Crystal & Symmetry & Case & Method & Energy relative to the unstrained cell [meV/atom] & Uniaxial stress, positive in tension [GPa] \\
\hline
InAlSb2 & P3m1 & +1.5% uniaxial strain along [11-20], other dimensions held & PET-MAD-S 1.6 (machine-learned potential) & 1.781 & 1.189 \\